Computed values

formula	case	theory	remark	¹⁷O quadrupole coupling C_Q (eQV_zz/h) [MHz]
amorphous indium gallium oxide with an atomic In:Ga ratio of 1:5	O atom (bonded to 3 Ga; 2.68 Å from the defect) at interstitial H (charge -1; as H on metal; nearest metals Ga at 1.5 Å, Ga at 2.8 Å, Ga at 3.1 Å, Ga at 3.3 Å and In at 3.4 Å)	LAK on r²SCAN geometries	such values missed their lab check; a learned potential made the glass; usually not the lowest form at this charge	4.81
a-InGaZnO₄ cooled at a rate of 270 × 10¹² K/s	O atom (bonded to 2 In and 2 Zn; 3.41 Å from the defect) at interstitial H (charge +1; as a hydroxyl; nearest metals Zn at 2.5 Å, In at 2.8 Å, In at 2.8 Å, Ga at 3.0 Å and In at 3.1 Å)	LAK on r²SCAN geometries	such values missed their lab check; a learned potential made the glass	2.60